Calculated properties

| Formula | Case | Functional | Remark | Result |
|---|---|---|---|---|
| TiN/Al0.67Sc0.33N/TiN stack in short circuit ((0001)-oriented wurtzite film, Ti-terminated (111) electrodes) | abrupt-interface single-domain slab with 10 cation planes, minority cations forming ordered zigzag chains, film lattice imposed in plane on NaCl-structure TiN, polarization directed toward higher plane numbers | r2SCAN+rVV10 | not checked against measurements; the electrode is strained by up to 5.6% | mean QTAIM charge of the cations in cation plane 1 2.15 e; mean QTAIM charge of the cations in cation plane 2 2.23 e; mean QTAIM charge of the cations in cation plane 3 2.23 e; mean QTAIM charge of the cations in cation plane 4 2.23 e; mean QTAIM charge of the cations in cation plane 5 2.23 e; mean QTAIM charge of the cations in cation plane 6 2.23 e |
| a shorted capacitor of polar (Pca21) ZrO2 (111) between Al(111) electrodes | 6 cation planes thick, fcc Al strained to fit the film, abrupt single-domain model, polarization counted from cubic fluorite, planes counted from the interface that the polarization points away from | r2SCAN+rVV10 | not checked against measurements | mean QTAIM charge of the cations in cation plane 1 2.61 e; mean QTAIM charge of the cations in cation plane 2 2.68 e; mean QTAIM charge of the cations in cation plane 3 2.68 e; mean QTAIM charge of the cations in cation plane 4 2.68 e; mean QTAIM charge of the cations in cation plane 5 2.68 e; mean QTAIM charge of the cations in cation plane 6 2.47 e |
| wurtzite AlN(0001) capacitor with Mo-terminated MoN(0001) electrodes under short-circuit boundary conditions | ferroelectric thickness 8 cation layers, mismatch strain applied to NiAs-type MoN, abrupt junctions, one domain, layer 1 next to the electrode that P points away from | r2SCAN+rVV10 | not checked against measurements | mean QTAIM charge of the cations in cation plane 1 2.39 e; mean QTAIM charge of the cations in cation plane 2 2.40 e; mean QTAIM charge of the cations in cation plane 3 2.40 e; mean QTAIM charge of the cations in cation plane 4 2.40 e; mean QTAIM charge of the cations in cation plane 5 2.40 e; mean QTAIM charge of the cations in cation plane 6 2.40 e |
| a shorted capacitor of polar (Pca21) Hf0.5Zr0.5O2 (001) between Mo(110) electrodes | 8 cation planes thick, ordered alloy, bcc Mo strained to fit the film, abrupt single-domain model, polarization counted from cubic fluorite, polarized from bottom to top, with one O vacancy between cation planes 1 and 2 from the bottom, on a site that is fourfold in the bulk, one per 79 Å², neutral cell, planes counted from the interface that the polarization points away from | r2SCAN+rVV10 | not checked against measurements; the defect is spread over several sites | mean QTAIM charge of the cations in cation plane 1 2.38 e; mean QTAIM charge of the cations in cation plane 2 2.65 e; mean QTAIM charge of the cations in cation plane 3 2.67 e; mean QTAIM charge of the cations in cation plane 4 2.67 e; mean QTAIM charge of the cations in cation plane 5 2.67 e; mean QTAIM charge of the cations in cation plane 6 2.67 e |
| slab of Pca2_1 Hf0.5Zr0.5O2(001) in contact on both sides with the Si face of short-circuited CoSi2(001) electrodes | 4 cation planes thick, ordered alloy, fluorite-type CoSi2 strained to fit the film, abrupt single-domain model, polarization counted from cubic fluorite, planes counted from the interface that the polarization points away from | r2SCAN+rVV10 | not checked against measurements; the electrode is strained by up to 5.1% | mean QTAIM charge of the cations in cation plane 1 2.58 e; mean QTAIM charge of the cations in cation plane 2 2.67 e; mean QTAIM charge of the cations in cation plane 3 2.66 e; mean QTAIM charge of the cations in cation plane 4 2.30 e |
| t-BaTiO3(001) (space group P4mm) between Ni-terminated NiAl(001) electrodes in short circuit | 16 cation planes thick, ending in TiO2 below and BaO above, CsCl-type NiAl strained to fit the film, abrupt single-domain model, polarized toward the top interface, planes counted from the interface that the polarization points away from | r2SCAN+rVV10 | not checked against measurements | mean QTAIM charge of the cations in cation plane 1 2.16 e; mean QTAIM charge of the cations in cation plane 2 1.57 e; mean QTAIM charge of the cations in cation plane 3 2.29 e; mean QTAIM charge of the cations in cation plane 4 1.56 e; mean QTAIM charge of the cations in cation plane 5 2.29 e; mean QTAIM charge of the cations in cation plane 6 1.56 e |
| a shorted capacitor of polar (Pca21) HfO2 (111) between N-ended WN(0001) electrodes | 6 cation planes thick, NiAs-type WN strained to fit the film, abrupt single-domain model, polarization counted from cubic fluorite, planes counted from the interface that the polarization points away from | r2SCAN+rVV10 | not checked against measurements; the electrode is strained by up to 5.0%; an electrode reconstructed | mean QTAIM charge of the cations in cation plane 1 2.64 e; mean QTAIM charge of the cations in cation plane 2 2.66 e; mean QTAIM charge of the cations in cation plane 3 2.66 e; mean QTAIM charge of the cations in cation plane 4 2.66 e; mean QTAIM charge of the cations in cation plane 5 2.66 e; mean QTAIM charge of the cations in cation plane 6 2.62 e |
| a shorted capacitor of tetragonal (P4mm) PbZr0.5Ti0.5O3 (001) between Al(001) electrodes | 17 cation planes thick, ending in (Zr,Ti)O2, ordered alloy, fcc Al strained to fit the film, abrupt single-domain model, planes counted from the interface that the polarization points away from | r2SCAN+rVV10 | not checked against measurements | mean QTAIM charge of the cations in cation plane 1 2.35 e; mean QTAIM charge of the cations in cation plane 2 1.39 e; mean QTAIM charge of the cations in cation plane 3 2.44 e; mean QTAIM charge of the cations in cation plane 4 1.39 e; mean QTAIM charge of the cations in cation plane 5 2.45 e; mean QTAIM charge of the cations in cation plane 6 1.39 e |
| monoclinic P21/c Hf0.5Zr0.5O2 (001) film sandwiched between short-circuited Ru(0001) electrodes | 8 cation planes thick, ordered alloy, clamped to the polar phase's lattice, twofold axis a along the polar phase's long axis, hcp Ru strained to fit the film, abrupt single-domain model, planes counted from an interface, mean of both sides | r2SCAN+rVV10 | not checked against measurements; the electrode is strained by up to 5.9% | mean QTAIM charge of the cations in cation plane 1 2.49 e; mean QTAIM charge of the cations in cation plane 2 2.66 e; mean QTAIM charge of the cations in cation plane 3 2.66 e; mean QTAIM charge of the cations in cation plane 4 2.66 e |
| short-circuited TiN(111)/Pca2_1-ZrO2(001)/TiN(111) heterostructure with each electrode terminated by its Ti plane | 4 cation planes thick, rock-salt TiN strained to fit the film, abrupt single-domain model, polarization counted from cubic fluorite, polarity named as it started, planes counted from the interface that the polarization points away from | r2SCAN+rVV10 | not checked against measurements; the film distorted out of its phase | mean QTAIM charge of the cations in cation plane 1 2.14 e; mean QTAIM charge of the cations in cation plane 2 2.67 e; mean QTAIM charge of the cations in cation plane 3 2.66 e; mean QTAIM charge of the cations in cation plane 4 1.98 e |
| tetragonal (P4mm) BaTiO3(001) sandwiched between short-circuited Ir(001) electrodes | 17 cation planes thick, ending in BaO, fcc Ir strained to fit the film, abrupt single-domain model, planes counted from the interface that the polarization points away from | r2SCAN+rVV10 | not checked against measurements | mean QTAIM charge of the cations in cation plane 1 1.48 e; mean QTAIM charge of the cations in cation plane 2 2.25 e; mean QTAIM charge of the cations in cation plane 3 1.57 e; mean QTAIM charge of the cations in cation plane 4 2.28 e; mean QTAIM charge of the cations in cation plane 5 1.57 e; mean QTAIM charge of the cations in cation plane 6 2.28 e |
| SrVO3(001)/Pca2_1-Hf0.5Zr0.5O2(001)/SrVO3(001) heterostructure in short circuit with VO2 electrode termination at both interfaces | 8 cation planes thick, ordered alloy, cubic perovskite SrVO3 strained to fit the film, abrupt single-domain model, polarization counted from cubic fluorite, planes counted from the interface that the polarization points away from | r2SCAN+rVV10 | not checked against measurements; the electrode is strained by up to 6.8%; an electrode reconstructed | mean QTAIM charge of the cations in cation plane 1 2.66 e; mean QTAIM charge of the cations in cation plane 2 2.67 e; mean QTAIM charge of the cations in cation plane 3 2.67 e; mean QTAIM charge of the cations in cation plane 4 2.67 e; mean QTAIM charge of the cations in cation plane 5 2.67 e; mean QTAIM charge of the cations in cation plane 6 2.67 e |
| a shorted capacitor of tetragonal (P4mm) KNbO3 (001) between TiN(001) electrodes | 17 cation planes thick, ending in NbO2, rock-salt TiN strained to fit the film, abrupt single-domain model, planes counted from the interface that the polarization points away from | r2SCAN+rVV10 | not checked against measurements; the electrode is strained by up to 6.0% | mean QTAIM charge of the cations in cation plane 1 2.64 e; mean QTAIM charge of the cations in cation plane 2 0.84 e; mean QTAIM charge of the cations in cation plane 3 2.81 e; mean QTAIM charge of the cations in cation plane 4 0.83 e; mean QTAIM charge of the cations in cation plane 5 2.83 e; mean QTAIM charge of the cations in cation plane 6 0.83 e |
| short-circuited HfN(111)/Pca2_1-ZrO2(001)/HfN(111) heterostructure with each electrode terminated by its Hf plane | 8 cation layers thick, rock-salt HfN strained to match the film, abrupt interfaces, single domain, polarization referenced to cubic fluorite, layers numbered from the interface the polarization points away from | r2SCAN+rVV10 | not checked against measurements | mean QTAIM charge of the cations in cation plane 1 2.24 e; mean QTAIM charge of the cations in cation plane 2 2.67 e; mean QTAIM charge of the cations in cation plane 3 2.68 e; mean QTAIM charge of the cations in cation plane 4 2.68 e; mean QTAIM charge of the cations in cation plane 5 2.68 e; mean QTAIM charge of the cations in cation plane 6 2.67 e |
| tetragonal (P4mm) KNbO3(001) sandwiched between short-circuited Pt(001) electrodes | 17 cation planes thick, ending in NbO2, fcc Pt strained to fit the film, abrupt single-domain model, planes counted from the interface that the polarization points away from | r2SCAN+rVV10 | not checked against measurements | mean QTAIM charge of the cations in cation plane 1 2.64 e; mean QTAIM charge of the cations in cation plane 2 0.83 e; mean QTAIM charge of the cations in cation plane 3 2.85 e; mean QTAIM charge of the cations in cation plane 4 0.83 e; mean QTAIM charge of the cations in cation plane 5 2.86 e; mean QTAIM charge of the cations in cation plane 6 0.83 e |
| wurtzite AlN(0001) capacitor with shorted VN(001) electrodes | 8 cation layers, rock-salt VN strained to match the film, abrupt interfaces, single domain, layers numbered along the polarization direction | r2SCAN+rVV10 | not checked against measurements; the electrode is strained by up to 7.3%; an electrode reconstructed | mean QTAIM charge of the cations in cation plane 1 2.39 e; mean QTAIM charge of the cations in cation plane 2 2.40 e; mean QTAIM charge of the cations in cation plane 3 2.40 e; mean QTAIM charge of the cations in cation plane 4 2.40 e; mean QTAIM charge of the cations in cation plane 5 2.40 e; mean QTAIM charge of the cations in cation plane 6 2.40 e |
| shorted MIM capacitor with a wurtzite Al0.67Sc0.33N(0001) dielectric and Pt(111) electrodes | 8 cation planes thick, ordered alloy with zigzag chains of the rarer cation, at -2% biaxial strain, fcc Pt strained to fit the film, abrupt single-domain model, planes counted from the interface that the polarization points away from | r2SCAN+rVV10 | not checked against measurements | mean QTAIM charge of the cations in cation plane 1 2.22 e; mean QTAIM charge of the cations in cation plane 2 2.22 e; mean QTAIM charge of the cations in cation plane 3 2.22 e; mean QTAIM charge of the cations in cation plane 4 2.22 e; mean QTAIM charge of the cations in cation plane 5 2.22 e; mean QTAIM charge of the cations in cation plane 6 2.22 e |
| a shorted capacitor of wurtzite Al0.67Sc0.33N (0001) between Ti-ended TiC(111) electrodes | 8 cation planes thick, ordered alloy with zigzag chains of the rarer cation, rock-salt TiC strained to fit the film, abrupt single-domain model, planes counted from the interface that the polarization points away from | r2SCAN+rVV10 | not checked against measurements; the electrode is strained by up to 7.1% | mean QTAIM charge of the cations in cation plane 1 2.19 e; mean QTAIM charge of the cations in cation plane 2 2.22 e; mean QTAIM charge of the cations in cation plane 3 2.23 e; mean QTAIM charge of the cations in cation plane 4 2.23 e; mean QTAIM charge of the cations in cation plane 5 2.23 e; mean QTAIM charge of the cations in cation plane 6 2.22 e |
| short-circuited TaN(111)/Pca2_1-Hf0.5Zr0.5O2(001)/TaN(111) heterostructure with each electrode terminated by its Ta plane | 8 cation planes thick, ordered alloy, rock-salt TaN strained to fit the film, abrupt single-domain model, polarization counted from cubic fluorite, polarized from bottom to top, with one O moved from the film's outermost layer into the electrode at the bottom interface, one per 79 Å², neutral cell, planes counted from the interface that the polarization points away from | r2SCAN+rVV10 | not checked against measurements; an electrode reconstructed; the defect is spread over several sites | mean QTAIM charge of the cations in cation plane 1 2.35 e; mean QTAIM charge of the cations in cation plane 2 2.66 e; mean QTAIM charge of the cations in cation plane 3 2.67 e; mean QTAIM charge of the cations in cation plane 4 2.67 e; mean QTAIM charge of the cations in cation plane 5 2.67 e; mean QTAIM charge of the cations in cation plane 6 2.67 e |
| shorted capacitor of wurtzite Al0.67Sc0.33N (0001) on Ti-ended TiN(111) and under Al(111) | 8 cation planes thick, ordered alloy with zigzag chains of the rarer cation, rock-salt TiN and fcc Al strained to fit the film, abrupt single-domain model, polarized toward the top interface, planes counted from the interface that the polarization points away from | r2SCAN+rVV10 | not checked against measurements; the bottom electrode is strained by up to 5.6% | mean QTAIM charge of the cations in cation plane 1 2.14 e; mean QTAIM charge of the cations in cation plane 2 2.23 e; mean QTAIM charge of the cations in cation plane 3 2.23 e; mean QTAIM charge of the cations in cation plane 4 2.23 e; mean QTAIM charge of the cations in cation plane 5 2.23 e; mean QTAIM charge of the cations in cation plane 6 2.23 e |
| tetragonal (P4mm) KNbO3(001) sandwiched between short-circuited V(001) electrodes | 17 cation planes thick, ending in NbO2, bcc V strained to fit the film, abrupt single-domain model, planes counted from the interface that the polarization points away from | r2SCAN+rVV10 | not checked against measurements; the electrode is strained by up to 5.8% | mean QTAIM charge of the cations in cation plane 1 2.31 e; mean QTAIM charge of the cations in cation plane 2 0.83 e; mean QTAIM charge of the cations in cation plane 3 2.85 e; mean QTAIM charge of the cations in cation plane 4 0.83 e; mean QTAIM charge of the cations in cation plane 5 2.86 e; mean QTAIM charge of the cations in cation plane 6 0.83 e |
| shorted MIM capacitor with a wurtzite Al0.86Sc0.14N(0001) dielectric and Pt(111) electrodes | 8 cation monolayers, alloy ordered with zigzag chains of the minor cation, misfit taken up by straining the fcc Pt, atomically abrupt interfaces, no domain walls, numbering starts at the interface with negative polarization charge | r2SCAN+rVV10 | not checked against measurements | mean QTAIM charge of the cations in cation plane 1 2.32 e; mean QTAIM charge of the cations in cation plane 2 2.32 e; mean QTAIM charge of the cations in cation plane 3 2.32 e; mean QTAIM charge of the cations in cation plane 4 2.32 e; mean QTAIM charge of the cations in cation plane 5 2.32 e; mean QTAIM charge of the cations in cation plane 6 2.32 e |
| a shorted capacitor of tetragonal (P4mm) PbTiO3 (001) between Pt(001) electrodes | 17 cation planes thick, ending in PbO, fcc Pt strained to fit the film, abrupt single-domain model, with La in place of all the outermost cations at its top interface, polarized away from the top interface, planes counted from the interface that the polarization points away from | r2SCAN+rVV10 | not checked against measurements | mean QTAIM charge of the cations in cation plane 1 2.08 e; mean QTAIM charge of the cations in cation plane 2 2.30 e; mean QTAIM charge of the cations in cation plane 3 1.42 e; mean QTAIM charge of the cations in cation plane 4 2.30 e; mean QTAIM charge of the cations in cation plane 5 1.43 e; mean QTAIM charge of the cations in cation plane 6 2.29 e |
| a shorted capacitor of wurtzite AlN (0001) between Mo(110) electrodes | 10 cation planes thick, bcc Mo strained to fit the film, abrupt single-domain model, planes counted from the interface that the polarization points away from | r2SCAN+rVV10 | not checked against measurements | mean QTAIM charge of the cations in cation plane 1 2.38 e; mean QTAIM charge of the cations in cation plane 2 2.40 e; mean QTAIM charge of the cations in cation plane 3 2.40 e; mean QTAIM charge of the cations in cation plane 4 2.40 e; mean QTAIM charge of the cations in cation plane 5 2.40 e; mean QTAIM charge of the cations in cation plane 6 2.40 e |
| a shorted capacitor of wurtzite Al0.67Sc0.33N (0001) between Pd(111) electrodes | 8 cation planes thick, ordered alloy with zigzag chains of the rarer cation, fcc Pd strained to fit the film, abrupt single-domain model, planes counted from the interface that the polarization points away from | r2SCAN+rVV10 | not checked against measurements | mean QTAIM charge of the cations in cation plane 1 2.22 e; mean QTAIM charge of the cations in cation plane 2 2.23 e; mean QTAIM charge of the cations in cation plane 3 2.23 e; mean QTAIM charge of the cations in cation plane 4 2.23 e; mean QTAIM charge of the cations in cation plane 5 2.23 e; mean QTAIM charge of the cations in cation plane 6 2.23 e |
| tetragonal (P4mm) KNbO3(001) sandwiched between short-circuited Pd(001) electrodes | 17 cation planes thick, ending in NbO2, fcc Pd strained to fit the film, abrupt single-domain model, planes counted from the interface that the polarization points away from | r2SCAN+rVV10 | not checked against measurements | mean QTAIM charge of the cations in cation plane 1 2.65 e; mean QTAIM charge of the cations in cation plane 2 0.83 e; mean QTAIM charge of the cations in cation plane 3 2.85 e; mean QTAIM charge of the cations in cation plane 4 0.83 e; mean QTAIM charge of the cations in cation plane 5 2.86 e; mean QTAIM charge of the cations in cation plane 6 0.83 e |
| t-KNbO3(001) (space group P4mm) between Ru-terminated RuAl(001) electrodes in short circuit | 17 cation layers, KO-terminated, CsCl-type RuAl strained to match the film, abrupt interfaces, single domain, layers numbered from the interface the polarization points away from | r2SCAN+rVV10 | not checked against measurements; the electrode is strained by up to 5.8% | mean QTAIM charge of the cations in cation plane 1 0.78 e; mean QTAIM charge of the cations in cation plane 2 2.83 e; mean QTAIM charge of the cations in cation plane 3 0.83 e; mean QTAIM charge of the cations in cation plane 4 2.85 e; mean QTAIM charge of the cations in cation plane 5 0.83 e; mean QTAIM charge of the cations in cation plane 6 2.86 e |
| a shorted capacitor of polar (Pca21) Hf0.5Zr0.5O2 (001) between Ti-ended TiN(111) electrodes | 8 cation planes thick, ordered alloy, rock-salt TiN strained to fit the film, abrupt single-domain model, polarization counted from cubic fluorite, with Ti in place of all the outermost cations at its top interface, polarized away from the top interface, planes counted from the interface that the polarization points away from | r2SCAN+rVV10 | not checked against measurements; the film became distorted at an interface | mean QTAIM charge of the cations in cation plane 1 1.95 e; mean QTAIM charge of the cations in cation plane 2 2.66 e; mean QTAIM charge of the cations in cation plane 3 2.67 e; mean QTAIM charge of the cations in cation plane 4 2.67 e; mean QTAIM charge of the cations in cation plane 5 2.67 e; mean QTAIM charge of the cations in cation plane 6 2.64 e |
| FE ZrO2(111) (Pca2_1) between (111)-oriented nickel plates with no voltage across them | 6 cation planes thick, fcc Ni strained to fit the film, abrupt single-domain model, polarization counted from cubic fluorite, planes counted from the interface that the polarization points away from | r2SCAN+rVV10 | not checked against measurements | mean QTAIM charge of the cations in cation plane 1 2.59 e; mean QTAIM charge of the cations in cation plane 2 2.68 e; mean QTAIM charge of the cations in cation plane 3 2.68 e; mean QTAIM charge of the cations in cation plane 4 2.68 e; mean QTAIM charge of the cations in cation plane 5 2.68 e; mean QTAIM charge of the cations in cation plane 6 2.52 e |
| t-KNbO3(001) (space group P4mm) between Rh-terminated RhAl(001) electrodes in short circuit | 17 cation layers, KO-terminated, CsCl-type RhAl strained to match the film, abrupt interfaces, single domain, layers numbered from the interface the polarization points away from | r2SCAN+rVV10 | not checked against measurements; the electrode is strained by up to 5.6% | mean QTAIM charge of the cations in cation plane 1 0.78 e; mean QTAIM charge of the cations in cation plane 2 2.84 e; mean QTAIM charge of the cations in cation plane 3 0.83 e; mean QTAIM charge of the cations in cation plane 4 2.86 e; mean QTAIM charge of the cations in cation plane 5 0.83 e; mean QTAIM charge of the cations in cation plane 6 2.86 e |
| a shorted capacitor of polar (Pca21) ZrO2 (001) between V(110) electrodes | 8 cation planes thick, bcc V strained to fit the film, abrupt single-domain model, polarization counted from cubic fluorite, planes counted from the interface that the polarization points away from | r2SCAN+rVV10 | not checked against measurements | mean QTAIM charge of the cations in cation plane 1 2.34 e; mean QTAIM charge of the cations in cation plane 2 2.68 e; mean QTAIM charge of the cations in cation plane 3 2.68 e; mean QTAIM charge of the cations in cation plane 4 2.68 e; mean QTAIM charge of the cations in cation plane 5 2.68 e; mean QTAIM charge of the cations in cation plane 6 2.68 e |
| shorted MIM capacitor with a wurtzite Al0.67Sc0.33N(0001) dielectric and Al(111) electrodes | 8 cation planes thick, ordered alloy with zigzag chains of the rarer cation, fcc Al strained to fit the film, abrupt single-domain model, with 2/3 N added for each outermost cation at its top interface, polarized away from the top interface, planes counted from the interface that the polarization points away from | r2SCAN+rVV10 | not checked against measurements; an electrode reconstructed | mean QTAIM charge of the cations in cation plane 1 2.24 e; mean QTAIM charge of the cations in cation plane 2 2.23 e; mean QTAIM charge of the cations in cation plane 3 2.23 e; mean QTAIM charge of the cations in cation plane 4 2.23 e; mean QTAIM charge of the cations in cation plane 5 2.23 e; mean QTAIM charge of the cations in cation plane 6 2.23 e |